Computed values

| Formula | System | Theory | Remark | Quadrupole coupling C_Q of ¹¹⁵In [MHz] | Field-gradient asymmetry η |
|---|---|---|---|---|---|
| a-InGaZnO4 cooled at a rate of 3 × 10¹² K/s | In atom (bonded to 6 O; 2.56 Å from the defect) at interstitial H (charge -1; as a hydroxyl; nearest metals Zn at 2.2 Å, In at 2.6 Å, Ga at 2.6 Å, In at 2.7 Å and In at 2.8 Å) | DFT-r2SCAN | such values missed their lab check, which had only other elements; a learned potential made the glass; metals trap two of the electrons, and in HSE06 such forms are almost never as stable as charge +1; includes a lasting rearrangement of the glass | 61 | 0.72 |